Computed values

ordered Hf₀.₇₅Zr₀.₂₅C in Pmmm, orthorhombic, substitutional Na impurity at the Zr site, sublattice concentration 1/4; PBE; substitution energy E_sub: 6.86 eV
Mg₂CdPI₂Cl in P4/mmm, tetragonal, neutral antisite Cd on the P sublattice, 28 atoms per supercell; PBE (remark: doubtful); D(E) averaged from about 0.4 eV below to about 0.4 eV above E_F: 0.243 states/eV per atom
ordered Ge₁.₅Si₁.₅N₄ in P6̄, hexagonal, neutral native Ge interstitial, 28-site supercell, all Δμ = 0 relative to the elemental phases; PET-OMAD-S (machine-learned potential); formation energy E_f: 4.23 eV
NbMoS₄ in C2/m, monoclinic; vdW-DF-C09 (remark: doubtful); D(E) averaged from about 0.4 eV below to about 0.4 eV above E_F: 0.456 states/eV per atom
ordered Ta₀.₅Nb₀.₅S₄ in P422, tetragonal; PBEsol (remark: doubtful); D(E) averaged from about 0.4 eV below to about 0.4 eV above E_F: 0.236 states/eV per atom
In₂Ga₂AlP₅(010) in Cm, monoclinic, 4.0-Å-thick slab; PBEsol; ionization potential (IP): 5.60 eV
Sb4Se3Te3 in Pmn21; PET-MAD-S 1.6+D3(BJ) (machine-learned potential) (remark: without LO-TO splitting); highest Γ-point phonon frequency: 210 cm-1
ordered Sc₀.₅Al₀.₅N in P3m1, trigonal, substitutional Si impurity at the Al site (site 2 of 3), doped with 16.7% silicon; PBEsol; unit-cell parameter a: 3.305 Å; c-axis length: 15.50 Å; average distance from the dopant site to its 4 nearest neighbors: 1.904 Å; volume change per atom: -0.144 %
ordered MnSi₀.₅Ge₀.₅(100) in P2₁, monoclinic, 13.9-Å-thick slab; PBE; magnetic moment: 0.74 μB per atom
In₃NPAs in P3m1, trigonal, substitutional Se impurity at the P site, sublattice concentration 1/4; PBEsol; substitution energy E_sub: -0.56 eV
VWCo₂Si₂ in Pmc2₁, orthorhombic; r²SCAN (remark: doubtful: it includes the strain energy of another functional's geometry); enthalpy of formation: -0.44 eV atom⁻¹
TiVO₄(100) in I4̄m2, tetragonal, 3.8-Å-thick slab; PBE; electron work function: 4.76 eV
Ge₂BiSbTe₅(010) in Cm, monoclinic, 12.3-Å-thick slab; HSE06@PBE (remark: doubtful: differences from other cells or methods may come from unequal k-meshes, smearings or other settings); ionization potential (IP): 5.06 eV
MgMn₆AlGa₂As₃ in P6̄m2, hexagonal; PBE; magnetic moment: 0.96 μB per atom
Li2TaNbO6 in Amm2, neutral Nb-on-Li antisite, 30-atom cell, from the pure elements; PET-OMat-S (machine-learned potential); formation energy E_f: 3.52 eV
GaAl₂P₃, thin (010)-oriented layer, thickness ≈ 12 Å, indexed as {110} in the underlying cubic cell; HSE06@PBE; CBM depth below vacuum: 4.06 eV
CrO₃ in Ama2, orthorhombic, neutral O vacancy (site 3 of 3), 32-atom simulation cell, O-rich chemical potentials; r²SCAN (remark: doubtful: it includes the strain energy of another functional's geometry); formation energy E_f: 2.13 eV
WMoSe2Te2 in P3m1, neutral Te vacancy (site 3 of 4), 36-atom cell; HSE06@PBE; theoretical largest eigenvalue gap in the neighborhood of the Fermi level: 0.566 eV; theoretical energy gap between occupied and unoccupied states: 0.566 eV
W2MoSi6 in C222; MACE-MPA-0 (machine-learned potential); G_Hill: 187.4 GPa; VRH-averaged elastic modulus E: 466.1 GPa; isotropic Poisson ratio (VRH): 0.244; polycrystalline longitudinal elastic wave velocity v_l: 7.974 km/s; transverse sound velocity v_t of the polycrystalline aggregate: 4.642 km/s; θ_D^el: 645.3 K
ε-TaN(101̄0) in P6̄2m, hexagonal, 11.9-Å-thick slab; r²SCAN+SOC; D(E) averaged from about 0.2 eV below to about 0.2 eV above E_F: 0.331 states/eV per atom
Ni₃Zn₂Ga(110) in P4/mmm, tetragonal, 3.9-Å-thick slab; PBE; surface energy γ: 1.38 J m⁻²
Sc2AlN3 in P21/m, neutral Sc vacancy (site 1 of 2), 24-atom cell, from the pure elements; MACE-MPA-0 (machine-learned potential); formation energy E_f: 8.07 eV
BaRhAgAs₂ in I4̄m2, tetragonal; PBE; enthalpy of formation: -0.52 eV atom⁻¹
SnGe2O6 in C2/c; PBE (remark: doubtful: it includes the strain energy of another functional's geometry); enthalpy of formation: -1.55 eV atom⁻¹
HfZrTi₂Si₃Ge in Pm, monoclinic; r²SCAN; D(E) averaged from about 0.4 eV below to about 0.4 eV above E_F: 0.341 states/eV per atom; E_mix (ref. HfTi₃Si₃Ge and HfZr₃Si₃Ge, both Pm): 17.12 meV per atom
Al₁₀InGaN₁₂ in C2/m, monoclinic; PBE0; theoretical E_gap: 5.59 eV
K₄ZnP₂ in R3̄m, rhombohedral, neutral Zn vacancy, referenced to the elemental phases, 28 atoms per supercell, biaxial ε_∥ = +1% in (0001); WC (remark: doubtful: it includes the strain energy of another functional's geometry); formation energy E_f: 1.82 eV
WCu₅(101̄0) in P6₃22, hexagonal, 11.7-Å-thick slab; EAM (force field); surface energy γ: 2.05 J m⁻²
Bi₄Sb₂Te₉ in C2/m, monoclinic, atomically thin sheet, 1-layer; PET-OMAD-S+D3(BJ) (machine-learned potential); cleavage energy E_cl: 0.74 J m⁻²
KRbNiO2 in Cmcm; PBE; magnetic moment: 0.40 μB per atom
FeCoB₂(100) in Pmn2₁, orthorhombic, 4.5-Å-thick slab; PBEsol; surface energy γ: 3.45 J m⁻²
V₂MnFe in P4/mmm, tetragonal; BLYP; magnetic moment: 0.14 μB per atom